First-principles data

With PBE, we obtain for tetragonal CaSnO2S (P4/mmm, no. 123) (under 3 GPa pressure) (remark: doubtful) an electronic DOS in a window of about ±0.2 eV centered on the Fermi energy of 0.024 states/eV per atom. Calculations on C11b tungsten disilicide (uniaxial strain ∥ [110]: +1.2%) with LAK yield an electronic DOS in a window of about ±0.2 eV centered on the Fermi energy of 0.065 states/eV per atom. With PBE, we obtain for trigonal MoTa2 (P-3m1, no. 164) (lattice parameters set to NbTa2 values) an electronic DOS in a window of about ±0.2 eV centered on the Fermi energy of 1.045 states/eV per atom. Calculations on SbTe4 (P4/mcc) with PBE (remark: doubtful) yield an electronic DOS in a window of about ±0.2 eV centered on the Fermi energy of 0.344 states/eV per atom. With optB88-vdW, we obtain for FePd4 (R-3m) an electronic DOS in a window of about ±0.2 eV centered on the Fermi energy of 1.182 states/eV per atom, a spin polarization near the Fermi level of -23.65 % and a highest spin magnetic moment among all atomic sites of 3.024 μ_B. With LDA, we obtain for trigonal Ge2VSbSe5 (P3m1, no. 156) an electronic DOS in a window of about ±0.2 eV centered on the Fermi energy of 0.370 states/eV per atom, a spin polarization near the Fermi level of 95.14 % and a highest spin magnetic moment among all atomic sites of 2.351 μ_B. With PBEsol, we obtain for tetragonal Nb2Ti3N5 (I4/mmm, no. 139) (lattice parameters set to Hf2Ti3N5 values) an electronic DOS in a window of about ±0.2 eV centered on the Fermi energy of 0.449 states/eV per atom. With SCAN, we obtain for cubic SnBi (Fm-3m, no. 225) an electronic DOS in a window of about ±0.2 eV centered on the Fermi energy of 0.525 states/eV per atom.